Simulation summary

* a-InGaZnO4, Ga atom (bonded to 5 O and 1 H; to 5 O without the defect; 1.86 Å from the defect) at interstitial H (charge -1; as H on metal; nearest metals Zn at 1.7 Å, Ga at 1.9 Å, In at 3.0 Å, In at 3.3 Å and Zn at 3.4 Å): LAK on r2SCAN geometries (remark: such values missed their lab check; a learned potential made the glass; usually not the lowest form at this charge) quadrupole coupling C_Q of ⁷¹Ga 16.7 MHz